Relaxed structures from a DFT study of an O vacancy holding one H in amorphous In-Hf-Zn oxide (In:Hf:Zn = 3:1:2)

They can include metastable forms and reference structures, such as a clean host or a free molecule. Learned potentials proposed many of the starting structures, and made any amorphous part.

A periodic cell (HHf10In30O84Zn20, charge +1), relaxed in r2SCAN:
145
Lattice="12.2114 0 0 0 12.2114 0 0 0 12.2114" pbc="T T T"
O 9.761 0.561 0.014
O 3.804 10.554 0.215
O 0.57 11.747 0.155
Zn 5.053 12.064 0.258
O 3.939 1.502 0.411
O 8.922 5.139 0.427
Zn 7.988 0.658 0.942
In 1.806 1.285 0.901
O 7.454 2.605 0.918
In 9.354 7.77 0.889
O 9.503 9.922 0.944
O 1.967 6.258 1.01
Zn 10.674 1.916 1.121
In 6.139 6.767 1.078
In 0.231 7.283 1.148
O 4.239 7.663 1.067
O 11.602 5.161 1.19
Zn 5.061 9.463 1.247
In 1.886 10.324 1.251
Hf 5.428 2.63 1.395
O 2.28 3.347 1.394
O 6.328 4.737 1.674
O 5.983 0.679 1.806
Zn 0.509 3.925 1.986
O 0.121 1.865 2.142
O 7.841 7.345 2.218
In 8.449 4.254 2.316
O 10.96 8.038 2.316
O 2.15 11.997 2.49
O 8.557 11.968 2.647
In 3.061 6.901 2.657
O 6.274 9.857 2.716
O 9.806 2.711 2.772
O 1.839 8.749 2.762
Zn 9.703 10.324 2.865
O 3.855 5.079 3.077
O 4.944 2.671 3.354
O 5.493 7.17 3.514
In 6.628 11.791 3.488
In 2.868 3.42 3.654
Zn 5.687 5.152 3.671
O 9.849 5.396 3.725
In 0.435 0.486 3.83
O 11.042 11.345 3.846
Zn 9.503 0.991 3.881
O 0.813 4.452 3.924
Hf 7.066 8.412 3.891
O 7.324 4.094 4.219
In 10.593 7.381 4.203
In 11.12 3.63 4.297
O 9.087 8.89 4.282
Zn 3.22 12.119 4.317
O 2.141 1.639 4.458
O 2.392 6.905 4.771
Hf 1.878 9.058 4.811
O 5.054 11.994 4.796
O 7.734 0.945 4.899
O 3.84 9.358 4.864
O 11.078 1.6 5.022
In 6.181 2.452 5.084
Zn 4.341 7.335 5.112
O 1.566 11.07 5.101
O 12.005 8.617 5.178
In 8.595 5.275 5.448
O 7.407 7.088 5.63
O 6.995 9.68 5.574
Zn 11.219 10.554 5.57
H 4.514 4.827 5.798
O 5.298 5.439 5.778
O 3.19 3.923 5.906
In 1.51 5.303 5.939
O 10.185 3.962 6.164
O 9.927 6.987 6.234
In 5.109 10.367 6.256
O 0.529 3.454 6.528
In 2.143 2.121 6.598
Hf 8.629 8.639 6.627
O 9.413 10.711 6.65
In 8.154 0.126 6.791
O 3.324 0.385 6.81
O 5.026 7.918 6.801
O 1.932 8.577 6.903
O 0.581 0.863 7.247
Hf 11.239 2.147 7.164
In 12.06 8.201 7.314
In 5.032 1.37 7.428
O 0.141 6.06 7.419
O 12.062 10.405 7.353
In 1.796 11.236 7.415
O 8.078 5.082 7.499
Hf 6.318 6.399 7.451
O 6.28 11.728 7.537
O 9.121 1.812 7.567
Zn 3.893 4.376 7.838
O 2.826 6.032 7.84
In 10.447 5.189 7.873
O 3.777 10.13 7.929
Hf 3.516 8.056 8.115
O 10.096 8.767 8.141
O 7.551 7.908 8.225
In 7.537 3.236 8.336
O 3.48 2.611 8.506
O 5.717 4.638 8.513
In 10.476 10.927 8.685
O 11.195 3.33 8.8
O 6.367 1.672 9.081
O 5.24 7.109 9.134
O 8.626 11.896 9.326
O 11.271 0.618 9.395
In 1.322 6.001 9.358
O 0.33 7.843 9.413
O 1.759 11.019 9.607
Hf 6.649 11.887 9.685
O 10.173 5.876 9.78
O 5.972 9.95 9.8
In 10.414 7.986 10.059
O 3.094 8.481 10.072
In 3.769 10.473 10.141
Zn 0.235 2.93 10.232
O 8.467 3.276 10.193
Hf 6.71 8.118 10.222
O 4.628 0.153 10.253
In 9.671 1.567 10.312
Zn 4.912 5.345 10.292
Zn 0.675 0.166 10.433
Zn 0.865 9.434 10.422
In 3.859 2.113 10.529
O 11.122 10.044 10.511
O 3.063 5.662 10.728
O 0.542 4.799 10.839
O 1.693 1.858 10.936
O 8.579 8.376 10.991
O 6.495 6.161 11.25
O 5.188 3.541 11.505
O 10.911 2.92 11.626
In 7.286 4.179 11.631
Hf 10.714 4.967 11.598
O 6.988 11.771 11.728
Zn 2.945 7.489 11.775
O 10.933 7.125 11.906
Zn 2.191 4.643 12.142
Zn 10.813 11.089 12.146
O 6.402 8.738 12.209
O 1.304 8.771 12.204
Zn 7.839 10.095 12.199

A periodic cell (HHf10In30O84Zn20, charge +1), relaxed in HSE06:
145
Lattice="12.2114 0 0 0 12.2114 0 0 0 12.2114" pbc="T T T"
O 9.764 0.572 0.017
O 1.306 8.77 0.007
O 3.812 10.54 0.222
O 0.592 11.738 0.16
Zn 5.047 12.063 0.24
O 3.929 1.501 0.399
O 8.923 5.078 0.421
Zn 7.98 0.662 0.932
In 1.809 1.291 0.9
O 7.43 2.603 0.921
In 9.369 7.82 0.915
O 1.962 6.267 1.03
O 9.505 9.945 0.959
Zn 10.675 1.94 1.109
In 6.161 6.757 1.057
In 0.225 7.272 1.124
O 4.261 7.633 1.073
O 11.626 5.152 1.168
Zn 5.069 9.439 1.25
In 1.901 10.326 1.255
Hf 5.414 2.628 1.39
O 2.296 3.347 1.399
O 6.323 4.743 1.683
O 5.956 0.679 1.801
Zn 0.533 3.932 1.999
O 0.125 1.869 2.124
O 7.841 7.354 2.198
In 8.431 4.257 2.314
O 10.985 8.011 2.321
O 2.131 12.004 2.488
In 3.064 6.908 2.659
O 6.277 9.862 2.728
O 8.53 11.994 2.655
O 9.799 2.735 2.76
O 1.889 8.77 2.773
Zn 9.685 10.373 2.881
O 3.831 5.093 3.116
O 4.947 2.685 3.356
O 5.497 7.171 3.527
In 6.599 11.804 3.475
In 2.873 3.42 3.669
Zn 5.681 5.154 3.664
O 9.837 5.413 3.727
In 0.429 0.507 3.812
Zn 9.476 1.028 3.88
O 0.798 4.434 3.939
Hf 7.063 8.411 3.893
O 11.046 11.372 3.86
O 7.336 4.097 4.224
In 10.586 7.4 4.208
In 11.096 3.659 4.273
O 9.081 8.898 4.268
Zn 3.2 12.114 4.33
O 2.131 1.645 4.46
O 2.375 6.9 4.777
Hf 1.883 9.049 4.825
O 5.04 11.965 4.794
O 7.711 0.942 4.9
O 3.838 9.338 4.895
O 11.08 1.64 4.992
In 6.189 2.471 5.08
Zn 4.335 7.311 5.12
O 1.566 11.062 5.115
O 12.003 8.617 5.191
In 8.6 5.283 5.451
O 7.413 7.079 5.635
O 6.99 9.653 5.588
Zn 11.229 10.557 5.577
H 4.515 4.815 5.797
O 5.303 5.414 5.782
O 3.176 3.921 5.911
In 1.507 5.303 5.948
O 10.206 3.989 6.155
O 9.923 6.993 6.225
In 5.114 10.355 6.252
In 2.128 2.122 6.598
O 0.544 3.471 6.566
Hf 8.629 8.629 6.634
O 9.408 10.708 6.661
In 8.151 0.118 6.782
O 3.304 0.4 6.826
O 5.021 7.881 6.81
O 1.928 8.572 6.919
Hf 11.229 2.171 7.125
O 0.553 0.871 7.228
In 12.066 8.208 7.326
In 5.027 1.366 7.405
O 0.141 6.072 7.418
O 12.062 10.407 7.368
In 1.784 11.247 7.413
O 9.114 1.81 7.516
O 8.077 5.053 7.487
Hf 6.321 6.386 7.455
O 6.283 11.728 7.524
Zn 3.895 4.366 7.832
In 10.466 5.184 7.878
O 2.822 6.028 7.861
O 3.791 10.125 7.92
Hf 3.52 8.057 8.118
O 10.104 8.762 8.145
O 7.559 7.888 8.23
In 7.545 3.219 8.327
O 3.492 2.603 8.512
O 5.716 4.638 8.516
In 10.479 10.926 8.694
O 11.167 3.312 8.789
O 6.361 1.663 9.042
O 5.249 7.113 9.144
O 8.632 11.908 9.316
O 11.276 0.589 9.439
In 1.327 6.012 9.361
O 0.327 7.836 9.423
O 1.777 11.014 9.598
Hf 6.655 11.892 9.67
O 10.177 5.878 9.773
O 5.992 9.951 9.797
In 10.409 7.984 10.06
O 3.104 8.493 10.074
In 3.781 10.471 10.126
Zn 0.23 2.93 10.221
O 8.439 3.224 10.187
Hf 6.718 8.116 10.219
O 4.637 0.144 10.261
In 9.688 1.561 10.318
Zn 4.916 5.351 10.296
Zn 0.702 0.159 10.442
Zn 0.869 9.431 10.427
In 3.861 2.1 10.522
O 11.122 10.034 10.511
O 3.064 5.678 10.738
O 0.541 4.801 10.815
O 1.699 1.863 10.936
O 8.585 8.4 10.993
O 6.517 6.141 11.248
O 5.193 3.524 11.5
O 10.91 2.928 11.608
In 7.288 4.151 11.622
Hf 10.713 4.971 11.599
O 6.995 11.774 11.717
Zn 2.956 7.497 11.783
O 10.9 7.127 11.916
Zn 2.181 4.659 12.146
Zn 10.823 11.101 12.138
O 6.406 8.726 12.202
Zn 7.846 10.093 12.17

A periodic cell (HHf10In30O84Zn20, charge +1), relaxed in r2SCAN:
145
Lattice="12.2114 0 0 0 12.2114 0 0 0 12.2114" pbc="T T T"
O 9.667 0.643 0.085
O 3.869 10.671 0.14
O 8.783 5.138 0.299
O 0.806 11.895 0.267
O 3.919 1.509 0.398
Zn 5.029 12.132 0.644
O 7.311 2.698 0.849
In 9.259 7.704 0.789
Zn 7.481 10.198 0.764
O 9.361 9.835 0.881
Zn 7.944 0.808 1.043
In 1.784 1.465 1.019
In 6.06 6.706 1.016
O 4.12 7.594 0.981
Zn 10.743 1.982 1.086
Zn 4.939 9.359 1.079
In 0.269 7.725 1.192
O 1.679 6.231 1.277
In 1.991 10.507 1.268
Hf 5.309 2.747 1.394
O 11.363 4.849 1.365
O 2.349 3.502 1.467
O 6.124 4.763 1.747
O 5.949 0.858 2.077
Zn 0.81 4.633 2.147
O 0.087 1.885 2.221
In 8.335 4.239 2.222
O 7.743 7.293 2.167
O 10.844 8.129 2.312
O 6.273 9.852 2.43
O 8.425 11.783 2.533
O 2.288 12.093 2.597
O 9.626 2.605 2.68
In 3.046 7.033 2.706
O 1.745 8.855 2.707
Zn 9.73 10.197 2.828
O 4.799 2.858 3.356
O 3.649 5.243 3.428
O 5.291 7.267 3.541
O 9.694 5.365 3.608
In 6.646 11.618 3.6
Zn 9.551 0.846 3.73
In 0.424 0.496 3.831
In 2.766 3.438 3.791
Zn 5.551 5.047 3.773
Hf 6.99 8.349 3.84
O 10.84 11.462 3.814
In 11.005 3.623 3.998
O 0.703 4.542 4.112
O 7.251 4.012 4.176
In 10.546 7.327 4.159
O 8.996 8.809 4.211
Zn 3.3 12.184 4.396
O 2.1 1.642 4.581
O 3.54 10.11 4.708
O 7.876 0.901 4.839
In 6.186 2.18 4.779
Hf 1.762 9.201 4.794
O 5.206 0.18 4.916
O 11.198 1.726 4.924
O 2.296 7.133 4.867
Zn 4.196 6.808 5.228
O 11.928 8.609 5.191
O 6.76 9.962 5.151
O 1.01 11.083 5.155
In 8.516 5.206 5.389
O 7.346 7.187 5.574
Zn 11.147 10.604 5.576
O 3.019 3.919 5.893
O 5.377 5.403 5.915
O 10.163 3.904 6.071
In 1.445 5.338 6.074
O 9.885 6.802 6.084
In 5.008 10.305 6.168
O 9.286 10.432 6.497
O 4.893 8.042 6.61
Hf 8.759 8.496 6.632
In 8.246 0.011 6.664
O 3.195 0.265 6.686
In 2.13 2.174 6.745
O 5.711 2.552 6.758
O 1.958 8.972 6.928
Hf 11.242 2.18 6.983
O 0.592 3.583 7.046
Zn 4.425 4.101 7.199
H 8.303 2.176 7.257
In 12.127 8.261 7.343
O 10.039 0.622 7.418
O 0.584 0.933 7.396
Hf 6.277 6.506 7.379
In 1.641 11.254 7.387
O 8.054 5.229 7.468
O 0.029 6.138 7.457
O 11.938 10.405 7.476
In 4.796 0.933 7.748
In 10.36 5.149 7.845
O 2.717 6.262 7.802
O 6.549 11.988 7.829
O 4.054 10.232 7.998
In 7.293 3.341 8.076
Hf 3.506 8.141 8.113
O 10.151 8.447 8.079
O 7.493 8.043 8.164
O 3.55 2.562 8.482
O 5.723 4.723 8.593
O 10.669 3.122 8.772
In 10.62 11.286 8.766
O 5.209 7.216 9.052
In 1.26 5.956 9.313
O 0.434 7.897 9.461
O 1.865 11.129 9.594
O 8.76 11.892 9.702
O 10.256 5.795 9.804
O 4.851 0.418 9.918
O 11.422 0.72 9.901
O 6.112 9.969 9.932
Hf 6.823 11.76 9.945
O 7.722 2.664 10.049
In 10.508 7.932 10.049
O 3.173 8.668 10.045
Zn 0.01 2.827 10.1
In 3.886 10.633 10.114
Zn 4.758 5.421 10.175
Hf 6.781 8.059 10.23
In 9.599 1.679 10.305
Zn 0.895 9.559 10.384
O 11.108 10.051 10.493
Zn 0.883 0.221 10.628
In 3.738 2.233 10.556
O 0.501 4.704 10.798
O 2.958 5.809 10.776
O 8.628 8.048 10.93
O 1.668 2.068 10.998
O 6.388 6.122 11.177
In 7.188 4.136 11.437
O 5.043 3.626 11.507
O 10.695 2.99 11.574
Zn 2.925 7.606 11.64
Hf 10.747 5.004 11.718
Zn 10.325 11.103 11.905
O 11.045 7.131 11.986
O 6.814 11.796 11.983
Zn 2.088 4.686 12.103
O 6.409 8.641 12.192
O 1.44 8.92 12.167

A periodic cell (HHf10In30O84Zn20, charge +1), relaxed in HSE06:
145
Lattice="12.2114 0 0 0 12.2114 0 0 0 12.2114" pbc="T T T"
O 9.664 0.665 0.087
O 3.873 10.653 0.143
O 0.89 11.902 0.237
O 8.781 5.098 0.302
O 3.922 1.516 0.398
Zn 5.019 12.131 0.636
In 9.27 7.738 0.795
Zn 7.451 10.179 0.755
O 7.304 2.697 0.866
O 9.34 9.854 0.895
Zn 7.937 0.806 1.042
In 1.801 1.458 1.026
In 6.072 6.694 0.995
O 4.129 7.564 0.988
Zn 10.752 1.997 1.09
Zn 4.931 9.334 1.078
In 0.268 7.698 1.178
O 11.386 4.883 1.338
O 1.682 6.227 1.297
In 1.999 10.501 1.269
Hf 5.309 2.742 1.403
O 2.346 3.497 1.485
O 6.124 4.765 1.746
O 5.921 0.858 2.086
O 7.739 7.307 2.14
O 0.101 1.851 2.209
In 8.343 4.231 2.228
Zn 0.805 4.622 2.163
O 10.859 8.105 2.302
O 6.268 9.858 2.422
O 8.404 11.813 2.555
O 2.274 12.08 2.603
O 9.649 2.625 2.693
In 3.047 7.03 2.707
O 1.757 8.849 2.703
Zn 9.697 10.24 2.839
O 4.81 2.876 3.372
O 3.636 5.255 3.47
O 5.287 7.267 3.541
O 9.693 5.364 3.612
In 6.625 11.623 3.597
Zn 9.542 0.866 3.745
In 0.422 0.505 3.838
In 2.773 3.438 3.81
Zn 5.556 5.034 3.76
Hf 6.98 8.347 3.826
O 10.833 11.482 3.823
In 10.996 3.636 4.037
O 0.697 4.526 4.124
In 10.525 7.341 4.146
O 7.269 4.004 4.174
O 8.984 8.818 4.189
Zn 3.291 12.178 4.395
O 2.102 1.645 4.588
O 3.515 10.103 4.689
In 6.188 2.179 4.791
Hf 1.741 9.189 4.789
O 5.199 0.18 4.917
O 7.862 0.899 4.858
O 11.2 1.737 4.933
O 2.274 7.132 4.876
O 6.726 9.96 5.124
Zn 4.178 6.759 5.218
O 11.915 8.606 5.196
O 0.998 11.081 5.153
In 8.517 5.205 5.388
O 7.347 7.192 5.567
Zn 11.136 10.601 5.574
O 3.005 3.916 5.91
O 5.39 5.381 5.909
O 10.171 3.922 6.081
In 1.433 5.326 6.088
O 9.881 6.801 6.056
In 4.973 10.243 6.126
O 9.259 10.42 6.493
O 4.874 8.009 6.595
Hf 8.762 8.479 6.633
In 8.25 0.002 6.661
O 3.18 0.253 6.708
In 2.127 2.163 6.752
O 5.718 2.525 6.764
O 1.955 8.995 6.936
Hf 11.237 2.188 6.993
O 0.593 3.569 7.04
H 8.334 2.248 7.211
Zn 4.442 4.068 7.187
In 12.13 8.263 7.346
O 10.019 0.631 7.434
O 0.574 0.933 7.393
Hf 6.275 6.497 7.366
In 1.608 11.257 7.371
O 8.057 5.234 7.457
O 0.027 6.138 7.458
O 11.914 10.405 7.481
In 4.797 0.903 7.742
O 2.698 6.279 7.814
In 10.361 5.156 7.85
O 6.601 12.073 7.88
O 4.12 10.211 7.99
In 7.3 3.345 8.075
Hf 3.509 8.144 8.111
O 10.157 8.41 8.066
O 7.496 8.027 8.159
O 3.562 2.527 8.481
O 5.726 4.717 8.58
O 10.682 3.136 8.774
In 10.639 11.322 8.779
O 5.215 7.215 9.043
In 1.259 5.982 9.321
O 0.427 7.907 9.459
O 1.873 11.119 9.571
O 10.251 5.809 9.796
O 8.787 11.887 9.755
O 4.847 0.392 9.924
O 11.434 0.735 9.911
O 6.143 9.969 9.932
O 7.755 2.691 10.044
In 10.498 7.939 10.042
O 3.19 8.674 10.044
Hf 6.842 11.759 9.954
Zn 0.025 2.847 10.113
In 3.891 10.629 10.1
Zn 4.766 5.424 10.167
Hf 6.788 8.054 10.221
In 9.616 1.695 10.317
Zn 0.885 9.567 10.396
O 11.095 10.058 10.482
Zn 0.92 0.243 10.607
In 3.756 2.219 10.551
O 0.498 4.731 10.788
O 2.962 5.811 10.778
O 8.63 8.061 10.939
O 1.695 2.089 10.991
O 6.401 6.106 11.17
In 7.189 4.121 11.447
O 5.058 3.605 11.5
O 10.717 3 11.572
Zn 2.935 7.61 11.641
Hf 10.738 5.016 11.711
Zn 10.253 11.105 11.869
O 11.028 7.145 11.978
O 6.811 11.799 11.994
Zn 2.078 4.696 12.109
O 6.394 8.624 12.178
O 1.434 8.91 12.177

A periodic cell (HHf10In30O84Zn20, charge +1), relaxed in r2SCAN:
145
Lattice="12.2114 0 0 0 12.2114 0 0 0 12.2114" pbc="T T T"
O 9.763 0.536 0.021
O 1.28 8.743 0.001
O 0.575 11.739 0.147
O 3.787 10.542 0.195
Zn 5.04 12.049 0.232
O 3.91 1.477 0.377
O 8.888 5.138 0.426
Zn 7.976 0.647 0.926
In 1.8 1.251 0.876
O 7.447 2.599 0.894
In 9.325 7.735 0.906
O 9.501 9.883 0.947
O 1.967 6.243 1.048
In 6.133 6.771 1.045
Zn 10.681 1.886 1.117
In 0.205 7.231 1.133
O 4.235 7.653 1.06
O 11.574 5.131 1.159
Zn 5.048 9.463 1.23
In 1.878 10.3 1.245
Hf 5.413 2.592 1.342
O 2.26 3.333 1.368
O 6.273 4.73 1.636
O 5.957 0.661 1.789
Zn 0.469 3.9 1.959
O 0.134 1.846 2.141
O 7.78 7.347 2.23
In 8.413 4.206 2.297
O 10.947 7.99 2.32
O 2.152 11.957 2.499
O 8.51 11.919 2.597
In 3.08 6.936 2.679
O 9.784 2.662 2.755
O 1.87 8.757 2.783
O 6.168 9.82 2.767
Zn 9.656 10.288 2.877
O 3.756 5.1 3.236
O 4.918 2.717 3.287
In 2.799 3.336 3.547
In 6.633 11.754 3.472
Zn 5.633 5.034 3.586
O 5.399 7.113 3.606
O 9.794 5.372 3.701
In 0.442 0.475 3.847
O 10.922 11.425 3.838
Zn 9.55 0.899 3.863
O 0.767 4.424 3.913
Hf 6.984 8.366 3.925
O 7.259 4.072 4.2
In 10.554 7.371 4.212
In 11.067 3.61 4.255
O 9.027 8.86 4.273
Zn 3.279 11.957 4.281
O 2.191 1.561 4.474
O 5.151 0.007 4.809
O 2.386 6.962 4.818
Hf 1.851 9.089 4.826
O 7.801 0.945 4.878
O 3.651 9.914 4.857
O 11.128 1.622 5.043
In 6.128 2.318 5.021
O 1.236 11.061 5.147
Zn 4.314 6.834 5.245
O 11.973 8.616 5.178
In 8.554 5.239 5.425
O 7.372 7.062 5.633
O 6.959 9.688 5.56
Zn 11.311 10.601 5.561
O 3.127 3.901 5.719
H 4.027 4.376 5.704
In 1.442 5.306 5.908
O 10.219 3.972 6.149
O 5.182 5.263 6.119
O 9.891 6.975 6.223
In 5.11 10.417 6.278
In 2.175 2.068 6.606
O 0.622 3.454 6.589
Hf 8.622 8.654 6.615
O 4.963 7.935 6.696
O 9.411 10.709 6.652
In 8.183 0.147 6.774
O 3.343 0.337 6.857
O 1.922 8.637 6.905
Hf 11.266 2.168 7.17
O 0.593 0.87 7.298
In 12.042 8.219 7.319
In 5.062 1.383 7.423
O 0.114 6.082 7.39
Hf 6.324 6.386 7.449
O 12.041 10.396 7.42
In 1.777 11.211 7.429
O 8.093 5.079 7.478
O 6.311 11.741 7.539
O 9.145 1.82 7.588
Zn 4.083 4.481 7.826
In 10.416 5.221 7.85
O 2.809 6.011 7.802
O 3.805 10.117 7.957
Hf 3.515 8.061 8.088
O 10.075 8.75 8.14
O 7.526 7.96 8.206
O 3.538 2.702 8.425
In 7.568 3.244 8.367
O 5.858 4.659 8.703
In 10.454 10.922 8.699
O 11.194 3.368 8.79
O 6.383 1.681 9.103
O 5.217 7.134 9.092
In 1.317 5.98 9.323
O 11.268 0.62 9.405
O 0.315 7.82 9.412
O 8.631 11.902 9.355
O 1.758 11.005 9.617
Hf 6.649 11.895 9.682
O 10.134 5.878 9.767
O 5.966 9.962 9.805
In 10.403 7.983 10.064
O 3.071 8.469 10.062
In 3.767 10.462 10.136
O 4.617 0.159 10.225
Zn 0.23 2.931 10.212
O 8.515 3.294 10.22
Hf 6.698 8.132 10.197
In 9.668 1.547 10.325
Zn 4.889 5.367 10.326
Zn 0.67 0.158 10.416
Zn 0.868 9.409 10.413
In 3.85 2.119 10.477
O 11.12 10.03 10.518
O 3.044 5.667 10.729
O 0.519 4.811 10.827
O 1.699 1.863 10.895
O 8.56 8.38 10.98
O 6.481 6.179 11.238
O 5.168 3.517 11.507
O 10.926 2.898 11.628
In 7.256 4.183 11.599
Hf 10.668 4.94 11.56
O 6.98 11.761 11.725
Zn 2.925 7.485 11.773
O 10.895 7.096 11.905
Zn 2.145 4.655 12.131
O 6.391 8.748 12.201
Zn 7.851 10.085 12.175
Zn 10.808 11.063 12.152

A periodic cell (HHf10In30O84Zn20, charge +1), relaxed in HSE06:
145
Lattice="12.2114 0 0 0 12.2114 0 0 0 12.2114" pbc="T T T"
O 9.767 0.549 0.026
O 1.287 8.745 0.016
O 3.798 10.526 0.202
O 0.6 11.733 0.153
Zn 5.031 12.05 0.21
O 3.9 1.48 0.365
O 8.895 5.078 0.421
Zn 7.97 0.65 0.917
In 1.807 1.256 0.879
O 7.428 2.598 0.903
In 9.343 7.788 0.932
In 6.159 6.762 1.021
O 9.5 9.909 0.958
Zn 10.686 1.911 1.106
O 11.606 5.131 1.145
O 1.964 6.253 1.071
In 0.207 7.231 1.12
O 4.26 7.621 1.067
Zn 5.06 9.438 1.233
Hf 5.403 2.591 1.335
In 1.898 10.304 1.25
O 2.281 3.336 1.385
O 6.274 4.737 1.639
O 5.928 0.661 1.78
Zn 0.496 3.909 1.979
O 0.141 1.85 2.124
O 7.784 7.357 2.211
In 8.403 4.207 2.296
O 10.97 7.971 2.328
O 2.139 11.962 2.499
O 8.478 11.943 2.607
O 9.784 2.686 2.748
In 3.09 6.94 2.682
O 1.912 8.769 2.791
O 6.173 9.825 2.778
Zn 9.631 10.333 2.889
O 4.927 2.731 3.291
O 3.741 5.115 3.285
In 6.597 11.774 3.458
In 2.81 3.338 3.562
Zn 5.634 5.041 3.57
O 5.401 7.115 3.616
O 9.787 5.387 3.705
In 0.438 0.49 3.835
O 10.917 11.455 3.849
Zn 9.53 0.929 3.862
O 0.755 4.416 3.929
Hf 6.98 8.364 3.927
In 11.051 3.637 4.24
O 7.273 4.082 4.202
In 10.545 7.389 4.216
O 9.02 8.867 4.262
Zn 3.252 11.947 4.313
O 2.176 1.574 4.477
O 2.368 6.959 4.83
Hf 1.848 9.08 4.837
O 5.136 12.181 4.819
O 7.779 0.948 4.878
O 3.643 9.893 4.886
O 11.132 1.657 5.014
In 6.147 2.358 5.023
O 1.239 11.065 5.141
Zn 4.304 6.803 5.245
O 11.967 8.617 5.189
In 8.562 5.25 5.429
O 7.378 7.051 5.635
O 6.953 9.654 5.577
Zn 11.314 10.605 5.561
O 3.116 3.901 5.732
H 4.013 4.368 5.71
In 1.435 5.306 5.916
O 10.234 3.996 6.142
O 5.18 5.238 6.123
O 9.887 6.98 6.215
In 5.117 10.402 6.271
In 2.15 2.067 6.607
O 0.629 3.468 6.611
Hf 8.62 8.644 6.622
O 4.956 7.897 6.7
O 9.399 10.705 6.665
In 8.175 0.139 6.762
O 3.309 0.344 6.864
O 1.915 8.645 6.922
Hf 11.248 2.192 7.131
O 0.558 0.878 7.283
In 12.046 8.225 7.33
In 5.048 1.365 7.386
O 0.112 6.091 7.392
Hf 6.319 6.372 7.447
O 12.035 10.399 7.425
In 1.757 11.219 7.428
O 9.136 1.815 7.539
O 8.092 5.052 7.469
O 6.311 11.737 7.525
Zn 4.081 4.462 7.82
O 2.807 6.008 7.823
In 10.427 5.216 7.859
O 3.828 10.108 7.951
Hf 3.52 8.062 8.089
O 10.083 8.744 8.145
O 7.534 7.936 8.209
O 3.543 2.682 8.424
In 7.561 3.229 8.354
O 5.854 4.656 8.7
In 10.454 10.921 8.707
O 11.171 3.351 8.778
O 6.363 1.669 9.05
O 5.225 7.137 9.098
In 1.325 5.992 9.328
O 8.634 11.914 9.346
O 0.315 7.815 9.42
O 11.272 0.586 9.456
O 1.775 10.998 9.605
Hf 6.653 11.9 9.665
O 10.144 5.878 9.768
O 5.988 9.963 9.802
In 10.4 7.979 10.066
O 3.082 8.478 10.064
In 3.78 10.457 10.121
O 4.624 0.149 10.237
Zn 0.224 2.932 10.201
O 8.472 3.23 10.208
Hf 6.708 8.128 10.191
In 9.682 1.542 10.331
Zn 4.899 5.372 10.327
Zn 0.7 0.152 10.427
Zn 0.872 9.406 10.42
In 3.853 2.106 10.467
O 11.119 10.019 10.518
O 3.05 5.68 10.74
O 0.527 4.81 10.807
O 1.706 1.869 10.896
O 8.568 8.399 10.98
O 6.508 6.158 11.232
O 5.178 3.498 11.499
O 10.92 2.912 11.611
In 7.264 4.156 11.592
Hf 10.68 4.951 11.572
O 6.986 11.768 11.711
Zn 2.939 7.492 11.781
O 10.872 7.106 11.921
Zn 2.142 4.673 12.139
Zn 7.856 10.086 12.145
Zn 10.819 11.077 12.142
O 6.397 8.736 12.191
